bare Ru(0001), bis(cyclopentadienyl)nickel adsorbed on a full inhibitor layer of (dimethylamino)trimethylsilane (bound by SiMe3(NMe2) → SiC5H14N* + ½ H2; 1.9 per nm²), 1.57 nm² cell, gas at 10 Pa; transition-state theory on rev-vdW-DF2//r2SCAN+rVV10 (remark: not checked against measurements; with estimated vibrations); log10 of the equilibrium fractional coverage by the intact molecule, ignoring reactions (250 °C): -9.4
pristine Mo(110), reaction MoCl5 → MoCl4* + Cl* at a full inhibitor layer of iodoethane (bound by EtI → C2H5* + I*; 2.6 per nm²), less one molecule per cell,, in-plane cell area 1.54 nm²; rev-vdW-DF2//r2SCAN+rVV10 (remark: not checked against measurements; its electronic state is in doubt; the inhibitors move aside, over an unknown barrier); reaction energy (from the separated reactants to the adsorbed products): -5.52 eV
a-HfO2 (6.7 OH nm⁻²) bearing O-Ru(cymene)(chd·H)* from O-H* + Ru(cymene)(chd) → O-Ru(cymene)(chd·H)*, reaction Ru(cymene)(chd·H)* + H2 → Ru(chd·H)(H2)* + cymene (with the co-reactant's H-H bond parted), in-plane cell area 1.19 nm²; optB88-vdW//r2SCAN+rVV10 (remark: not checked against measurements; a structure isn't fully relaxed; one patch of a glass that a learned potential made); reaction energy (from the separated reactants to the adsorbed products): 0.04 eV; reaction energy (from the separated reactants to the separated products): 1.00 eV; reaction energy (from the separated reactants to the separated products, with the surface annealed): 0.55 eV; desorption energy of the gaseous product: 0.96 eV
methylated a-SiO2 (SiOCH model) with 2.8 Si-CH3 and 1.4 OH per nm², reaction O-[C3H9Si]* + SiH(NMe2)3 → O-SiH(NMe2)2* + [C3H9Si]NMe2 (SiH(NMe2)3 = tris(dimethylamino)silane) at a full inhibitor layer of (dimethylamino)trimethylsilane (bound by SiMe3(NMe2) + H* → SiC3H9* + C2H7N; 0.7 per nm²), in-plane cell area 1.45 nm²; r2SCAN+rVV10 (remark: not checked against measurements; from a constrained structure, not a true saddle; one patch of a glass that a learned potential made; the slab may have a lower form); transition-state energy (relative to the separated reactants): 1.09 eV; activation barrier (from the adsorbed state): 1.83 eV
pristine W(110), reaction [C4H9S]* + MoO2(acac)2 → acac* + [C4H9S]MoO2(acac) (MoO2(acac)2 = bis(acetylacetonato)dioxomolybdenum) at a full inhibitor layer of butanethiol (bound by BuSH → C4H9S* + ½ H2; 6.1 per nm²), 1.48 nm² periodic slab, gas held at 10 Pa; transition-state theory on rev-vdW-DF2//r2SCAN+rVV10 (remark: not checked against measurements; from a constrained structure, not a true saddle; its electronic state is in doubt; with estimated vibrations); log10 of the rate constant of the reaction from the adsorbed state in s⁻¹ (250 °C): -71.4
TiN (100), bare, reaction Ru(tmm)(CO)3 → Ru(tmm)(CO)2* + CO* (Ru(tmm)(CO)3 = tricarbonyl(trimethylenemethane)ruthenium) at a full inhibitor layer of octylphosphonic acid (bound by OctPO3H2 → PC8H18O3* + ½ H2; 5.0 per nm²), 1.78 nm² periodic slab, gas held at 10 Pa; transition-state theory on rev-vdW-DF2//r2SCAN+rVV10 (remark: not checked against measurements; from a constrained structure, not a true saddle; the final products' energy is unknown; with estimated vibrations); log10 of the net rate per site in s⁻¹, ignoring competing reactions (150 °C): -66.7; log10 of the net rate per site in s⁻¹, ignoring competing reactions (250 °C): -54.4; log10 of the net rate per site in s⁻¹, ignoring competing reactions (350 °C): -46.0
pristine Cu(111), reaction [C6H6N]* + HfCp2Me2 → Me* + [C6H6N]Hf(C5H5)2Me (HfCp2Me2 = bis(cyclopentadienyl)dimethylhafnium) at a full inhibitor layer of aniline (bound by aniline → C6H6N* + ½ H2; 5.4 per nm²), in-plane cell area 1.48 nm²; r2SCAN+rVV10 (remark: not checked against measurements; a surface atom is drawn up, over an unknown barrier); reaction energy (from the separated reactants to the adsorbed products): 0.49 eV; reaction energy (from the separated reactants to the separated products): 1.86 eV